Q: What does ωB97X-D3(BJ) give for the vapor-phase ligand metathesis of SiHBr3 with BH3 giving SiH2Br2 and BH2Br?
A: The length of the first reactant's silicon–bromine bond undergoing reaction is 2.19 Å, the MBO of the reacting Si–Br bond in reactant 1 is 1.22, the q_Hirshfeld(Si) in the first reactant is 0.28 e, the r(B-H) for the reacting bond of reactant 2 is 1.20 Å, the Mayer's bond order for the reacting boron-hydrogen bond in the second-listed reactant is 0.98 and the charge on the boron centre in the second reactant by Hirshfeld partitioning is 0.18 e.

Q: What does PBEsol ΔSCF on r2SCAN+rVV10 geometries give for a C atom (bonded to 3 H and N; one of 10 alike) of intact adsorbed Ta(NMe2)5 on HfO2(-111) (monoclinic, hydroxylated, 2.3 terminal OH nm⁻² + 2.3 bridging OH nm⁻²) (coverage 0.76 per nm²) (remark: not checked against measurements; at best metastable, as a reacted form is lower)?
A: The C 1s BE shift, ref. C bonded to 3 H and N in gaseous Ta(NMe2)5 is -0.42 eV.

Task: estimate the r2SCAN on HSE06 geometries result for the iron–magnesium complex (Fe(Ga)–Mg(Ga)) in wurtzite GaN (charge 0, spin 2, about Cs symmetry, nucleus: Ga with 4 N at 1.94 to 1.96 Å, 3.21 Å from the atom with the most spin, mean of 2 alike) (remark: the isotropic part lacks core polarization; in a test radical the isotropic part was over 25% off the all-electron value).
Answer: isotropic hyperfine parameter a(⁶⁹Ga) 11.3 MHz and dipolar hyperfine coupling T(⁶⁹Ga) (A∥ = A_iso + 2T) 1.48 MHz

Task: estimate the HSE06 on r2SCAN geometries result for an O atom (bonded to 3 In at 2.10 to 2.12 Å) in a-In-Ga-O (cation ratio In:Ga = 1:1) (defect-free, quenched sample 5) (remark: such values missed their lab check; a learned potential made the glass).
Answer: C_Q (e²qQ/h) of ¹⁷O 4.87 MHz

Q: What does rev-vdW-DF2 give for Si2Cl6 adsorbed on the bare (100) facet of Cu (coverage 0.99 per nm², reacted: split into Si2Cl5 (on Cu) and Cl (on Cu), 1 Si-Cl bond opened) (remark: the same calculation in r2SCAN+rVV10 missed its lab check; other products may be lower)?
A: The reactive chemisorption energy, gas-phase reference (negative = exothermic) is -1.86 eV.

Task: estimate the optB88-vdW//rev-vdW-DF2 result for CH2NH2* → CHNH2* + H*, Al/Cu-terminated θ-CuAl2(101) (remark: not checked against measurements).
Answer: reaction energy for separately adsorbed reactants and products 0.56 eV

Task: estimate the HSE06 ΔSCF on r2SCAN+rVV10 geometries result for a C atom (in C4H9O; bonded to O and 3 C) of reacted tBuOH (split into C4H9O (on Si) and H (on Ge)) on dimerized (100) surface of Si0.5Ge0.5 with (2×1) periodicity and one hydrogen atom adsorbed on each dimer atom (coverage 0.82 per nm²) (remark: not checked against measurements; one random arrangement of the alloy; other products may be lower).
Answer: core-level C 1s binding-energy shift (relative to C bonded to O and 3 C in gaseous tBuOH) -0.87 eV

Q: What does r2SCAN+rVV10 give for the band of the torsion of OH bonded to Ru (mixed with the torsion of OH bonded to Si; one mode per cell) at the reacting site after the step O-Ru(C5H5)* + H2O → O-Ru(OH)* + CpH (earlier: RuCp2 binds at O-H and loses Cp as CpH) on (101) surface of α-cristobalite SiO2 with 4.9 Q³ silanols/nm² (1.6 nm² cell) (remark: such values missed their lab check in r2SCAN+rVV10; the product may have lower forms; less sure, as it couples to atoms that were held)?
A: The vibrational frequency in the harmonic approximation is 451 cm^-1 and the ν̃_harm with H replaced by ²H is 321 cm^-1.